When an ordered monolayer of the amine C6H7N (R-NH2 → RNH2*, R = phenyl) on bare (0001)-oriented ruthenium surface is calculated with BEEF-vdW on rev-vdW-DF2 geometries (remark: not checked against measurements; a small difference, which magnifies errors), the reaction energy per additional molecule as coverage goes from 3.17 to 3.97 nm⁻² (negative if favourable) is 0.0 eV.